Simulation summary

| compound | system | functional | remark | result |
|---|---|---|---|---|
| Si solute atom at the [001] symmetric tilt Σ5 (310) grain boundary in face-centred cubic Rh | areal solute density 1/0.91 nm⁻² | GGA-PBEsol | only its sign in r2SCAN was checked against measurements | solute-induced change in the work of separation per solute atom in the Rice-Wang model, lowest-energy site on either fracture surface (negative = embrittling) -0.45 eV |
| Ag impurity at the Sigma 11 (332) symmetric tilt boundary about [1-10] in fcc Cu | areal solute density 1/1.20 nm⁻² | GGA-PBEsol | only its sign in r2SCAN was checked against measurements | Δ(2γ_int) per solute atom in the Rice-Wang model, solute in the as-cleaved position (negative = embrittling) -0.09 eV |
| Cl replacing W at the (103)[010] STGB in C11b WSi2 | areal solute density 1/1.00 nm⁻² | RPBE | not checked against measurements; a lower, rearranged form isn't counted | solute-induced change in the work of separation per solute atom in the Rice-Wang model, lowest-energy site on either fracture surface (negative = embrittling) -5.77 eV |
| P at the Σ9 (221)[1-10] symmetric tilt grain boundary in bcc Mo | one solute atom per 0.89 nm² | GGA-PBEsol | only its sign in r2SCAN was checked against measurements | solute-induced change in the work of separation per solute atom in the Rice-Wang model, lowest-energy site on either fracture surface (negative = embrittling) -0.53 eV |
| B at the coincidence interface of Mo(110) with Ru(0001) | one solute atom per 1.05 nm², matched at 15:16 surface cells, rotated by 24.7°, Ru strained by 3% and 0.9% | RPBE | the same calculation in r2SCAN missed its lab check; an idealized interface, with no sites tried inside the Ru | free-surface minus interface segregation energy per solute atom (Rice-Wang, negative = embrittling), with the solute on the Mo fracture surface 0.25 eV |
| Cu-for-Sc substitution at the Σ11 (113) symmetric [1-10] tilt GB in Al3Sc (L1_2) | areal solute density 1/1.11 nm⁻² | RPBE | not checked against measurements | solute-induced change in the work of separation per solute atom in the Rice-Wang model, lowest-energy site on either fracture surface (negative = embrittling) -0.17 eV |
| interstitial F at the metastable form of the Σ5 (310)[001] symmetric tilt grain boundary in θ-CuAl2 | areal solute density 1/0.91 nm⁻² | RPBE | not checked against measurements | solute-induced change in the work of separation per solute atom in the Rice-Wang model, lowest-energy site on either fracture surface (negative = embrittling) -0.91 eV |
| P solute at the Σ7(321)[-111] STGB of fcc Ir | areal solute density 1/0.83 nm⁻² | RPBE | only its sign in r2SCAN was checked against measurements | solute-induced change in the work of separation per solute atom in the Rice-Wang model, lowest-energy site on either fracture surface (negative = embrittling) -1.68 eV |
| Ta at the Cu(111)/TiN(111) coincidence interface with Ti-terminated TiN | areal solute density 1/0.66 nm⁻², commensurate 4:3 surface cells, θ = 30°, ε(TiN) = -2.4%, -2.4% | RPBE | the same calculation in r2SCAN missed its lab check; an idealized interface, with no sites tried inside the TiN; the conductor would break within itself first | free-surface minus interface segregation energy per solute atom (Rice-Wang, negative = embrittling), with the solute on the Cu fracture surface 0.50 eV |
| Cl substituting for Ni at the coincidence interface of NiAl(110) with O-terminated α-quartz SiO2(0001) | one solute atom per 1.74 nm², matched at 15:8 surface cells, rotated by 30°, SiO2 strained by 2.9% and 0.8% | RPBE | the same calculation in r2SCAN missed its lab check; an idealized interface, with no sites tried inside the SiO2; the partner has distorted; a lower, rearranged form isn't counted; the conductor would break within itself first; the fracture surfaces are metastable; the bare oxygen-rich face may have a lower form | change in ideal work of separation per segregant atom, Rice-Wang thermodynamic model, segregant on the NiAl fracture surface (negative if embrittling) -0.53 eV |
| As on the Si site at the Si-terminated CoSi2(111)/Si-terminated 3C-SiC(111) coincidence interface | areal solute density 1/1.10 nm⁻², commensurate 9:13 surface cells, θ = 13.9°, ε(SiC) = 1.5%, 1.5% | GGA-PBEsol | the same calculation in r2SCAN missed its lab check; an idealized interface, with no sites tried inside the SiC | change in ideal work of separation per segregant atom, Rice-Wang thermodynamic model, segregant on the CoSi2 fracture surface (negative if embrittling) -0.72 eV |
| interstitial H at the coincidence interface of B20 CoSi(001) with bcc Ta(110) | solute coverage 1 atom per 1.15 nm², 6:15 coincidence cell, 1° rotation, Ta strained 2.7% and -3.2% | GGA-PBEsol | the same calculation in r2SCAN missed its lab check; an idealized interface, with no sites tried inside the Ta; the interface was relaxed in a higher electronic state; the conductor would break within itself first | free-surface minus interface segregation energy per solute atom (Rice-Wang, negative = embrittling), with the solute on the Ta fracture surface -0.51 eV |
| NiAl (CsCl prototype), Σ5 (310)[001] symmetric tilt GB, Cu on Al site | areal solute density 1/0.78 nm⁻² | GGA-PBEsol | not checked against measurements | Δ(2γ_int) per solute atom in the Rice-Wang model, solute in the as-cleaved position (negative = embrittling) 0.58 eV |
| Cl at the coincidence boundary between Ru (0001) and 3C-SiC (111) terminated by Si | areal solute density 1/0.76 nm⁻², commensurate 4:3 surface cells, θ = 30°, ε(SiC) = 1.4%, 1.4% | GGA-PBEsol | the same calculation in r2SCAN missed its lab check; an idealized interface, with no sites tried inside the SiC | free-surface minus interface segregation energy per solute atom (Rice-Wang, negative = embrittling), with the solute on the Ru fracture surface -4.43 eV |
| Zr at the coincidence interface of Cu(111) with two sheets of graphene | one solute atom per 0.66 nm², matched at 12:13 surface cells, rotated by 16.1°, graphene strained by -1.5% and -1.5% | r2SCAN+rVV10 | the same calculation in r2SCAN missed its lab check; an idealized interface, with no sites tried inside the graphene | free-surface minus interface segregation energy per solute atom (Rice-Wang, negative = embrittling), with the solute on the Cu fracture surface 0.72 eV; change in work of separation per area for cleavage that leaves the solute on copper 0.18 J/m^2 |
| Si solute at the (10-12)[1-210] symmetrical tilt grain boundary in hcp Ru | areal solute density 1/0.69 nm⁻² | GGA-PBEsol | only its sign in r2SCAN was checked against measurements | Δ(2γ_int) per solute atom in the Rice-Wang model, solute in the as-cleaved position (negative = embrittling) 0.05 eV |